First-principles data

With TASK, we obtain for a-Al2O3/a-In3GaZn2O8 interface with a nearby oxygen vacancy (0.6 Å into the amorphous In3GaZn2O8 from interface 2) (remark: one site in one model; shallow levels aren't counted; a lower structure may be missing) a q(EF = E_VBM), a-In3GaZn2O8 of 2 e and a charge state of lowest formation energy at the conduction band minimum of amorphous In3GaZn2O8 of 0.00 e. With HISS, we obtain for an O vacancy with added 2 H near the interface of amorphous HfO2 on amorphous In3GaZn2O8 (6.4 Å into the amorphous In3GaZn2O8 from interface 1) (remark: one site in one model; shallow levels aren't counted; the passivant doesn't stay bonded at the defect) a q(EF = E_VBM), a-In3GaZn2O8 of 4 e and a charge state of lowest formation energy at the conduction band minimum of amorphous In3GaZn2O8 of 2 e.